La2Y3Pt2 (C2/m)
functional: r²SCAN
magnetic moment at the La site: 0.13 Bohr magnetons

Mg$_2$ZnBi$_2$ (P3m1)
functional: r2SCAN+rVV10
volume per atom: 26.1 Å3/atom

SrPdSi$_3$ (I4mm)
functional: r²SCAN
average Sr Bader charge: 1.38 e
average Pd Bader charge: -1.11 e
average Si Bader charge: -0.09 e

Ti$_6$Co$_5$Cu (Immm)
functional: r²SCAN
magnetic moment at the Cu site: -0.09 Bohr magnetons

YIn2AlSe6 (C2/c)
functional: r2SCAN+rVV10
energy above the ground-state hull: 77 meV atom⁻¹
cohesion energy: 4.02 eV/atom
calculated density: 4.87 g/cm^3

Pd$_2$Pt$_9$Zn (P4/mmm)
functional: r²SCAN
ρλ figure of merit along the worst transport axis: 9.77 ×10⁻¹⁶ Ω m²

BaHgNiF6 (P-31c)
functional: HSE
maximum absolute local magnetic moment on Ni (atomic-sphere integration): 1.76 Bohr magnetons

Rb$_2$KGaBr$_4$ (P2/m)
functional: r²SCAN
electronic band gap at the r2SCAN level without SOC: 3.69 eV

SrAg2TiS4 (I222)
functional: r²SCAN
pressure coefficient of the band gap dE_g/dP: -54.6 meV/GPa
theoretical hydrostatic deformation potential of the gap (dE_g/dlnV): 2.49 eV
theoretical hydrostatic deformation potential of the lowest direct gap (dE/d ln V): 2.49 eV
bulk modulus B: 45.6 GPa

La3Ru2Sn3 (C2/m)
functional: r²SCAN
Sn 5s electron count per atom (filled states): 1.4
centroid of the occupied Sn 5s PDOS (E$_F$ = 0): -7.50 eV
Sn 5p electron count per atom (filled states): 2.7
centroid of the occupied Sn 5p PDOS (E$_F$ = 0): -2.40 eV

AgZn$_2$Al (R$\bar{3}$m)
functional: r²SCAN
Ag 4d electron count per atom (filled states): 9.9
centroid of the occupied Ag 4d PDOS (E$_F$ = 0): -5.29 eV
Zn 3d electron count per atom (filled states): 10
centroid of the occupied Zn 3d PDOS (E$_F$ = 0): -7.78 eV
Al 3p electron count per atom (filled states): 2.7
centroid of the occupied Al 3p PDOS (E$_F$ = 0): -4.39 eV

Ba4NTe (C2/c)
functional: r2SCAN+rVV10
Te 5p electron count per atom (filled states): 5.3
centroid of the occupied Te 5p PDOS (E$_F$ = 0): -3.45 eV

MnSnS$_2$ (R$\bar{3}$m)
functional: r²SCAN
hyperbolic bandwidth: 0.00 eV
average imaginary part of the interband relative permittivity (800–2500 nm): 19

Sm7Rh3 (P63mc)
functional: r²SCAN
shortest Sm–Rh distance: 2.84 Å

Y$_2$Pd$_4$InAl (P$\bar{3}$m1)
functional: r²SCAN
optical absorption per unit volume of a small spherical particle in water between 400 and 700 nm: 28 μm²/μm³
optical absorption per unit volume of a small spherical particle in water between 700 and 1350 nm: 4.7 μm²/μm³

Zr$_2$FePdCu$_2$In$_2$ (P$\bar{4}$m2)
functional: r²SCAN
principal EFG component V$_{zz}$ at the Pd site: -0.84 ×10²¹ V/m²
asymmetry parameter of the electric field gradient at Pd: 0.00
magnitude of the Pd quadrupole coupling constant: 13.4 MHz
max. NQR freq. (Pd): 4.01 MHz
principal EFG component V$_{zz}$ at the In site: -1.83 ×10²¹ V/m²
asymmetry parameter of the electric field gradient at In: 0.41

Ti$_4$In$_2$ON (P$\bar{3}$m1)
functional: r²SCAN
remark: metallic, and in good metals electrons carry most of the heat
bulk modulus divided by modulus of rigidity: 1.88
longitudinal acoustic velocity: 6.30 km/s
shear sound velocity: 3.51 km/s
v$_m$: 3.91 km/s
Θ$_D$: 480 K
lower limit of lattice thermal conductivity: 1.3 W/m·K

Sc6GaSe3S2 (C2/m)
functional: r²SCAN
Sc 3d electron count per atom (filled states): 1.9
centroid of the occupied Sc 3d PDOS (E$_F$ = 0): -3.04 eV
Ga 4s electron count per atom (filled states): 1.3
centroid of the occupied Ga 4s PDOS (E$_F$ = 0): -6.41 eV
Ga 4p electron count per atom (filled states): 2.7
centroid of the occupied Ga 4p PDOS (E$_F$ = 0): -1.58 eV

Sc$_2$Pt$_2$InAl$_3$ (Cm)
functional: r²SCAN
absorptive part of the interband relative permittivity at 3 eV: 12
absorptive part of the interband relative permittivity at 5 eV: 9.9

RbTlS5 (Cm)
functional: r2SCAN+rVV10
average Rb Bader charge: 0.83 e
average Tl Bader charge: 0.58 e
average S Bader charge: -0.28 e

Fe2IrO6 (P42/mnm)
functional: r2SCAN+U
d ln M/d ln V: 0.15
bulk modulus B: 201 GPa

Rb$_2$KTlF$_4$ (P2/m)
functional: r²SCAN
m$_e$*: 0.70 m₀

Ti2SiSb3 (P-4m2)
functional: r²SCAN
Ti 3d electron count per atom (filled states): 3.1
centroid of the occupied Ti 3d PDOS (E$_F$ = 0): -1.78 eV
Si 3p electron count per atom (filled states): 2.9
centroid of the occupied Si 3p PDOS (E$_F$ = 0): -3.98 eV
Sb 5s electron count per atom (filled states): 1.6
centroid of the occupied Sb 5s PDOS (E$_F$ = 0): -9.65 eV

C$_{12}$H$_8$F$_3$N$_3$O (P$\bar{1}$)
functional: r2SCAN+rVV10
VB1–VB2 splitting: 0.12 eV